Crystal, Space group, Case, Theory, Result
LiMgAsO₄, "I4̄, No. 82", -, r²SCAN, E_f -2.16 eV atom⁻¹
C₅H₆O₂, "P2₁/c, No. 14", -, r2SCAN+D3(BJ), lowest optical-branch frequency at the BZ center (negative for an imaginary mode) 28.77 cm-1
Sr₂MgTe₃, "P3̄m1, No. 164", "P3m1 ordering, 17% unlike pairs", GGA-PBEsol, E_f -1.40 eV atom⁻¹
CrTi₅ZrN₇, "R3m, No. 160", -, GGA-PBEsol, mean atomic volume 9.5 Å³ per atom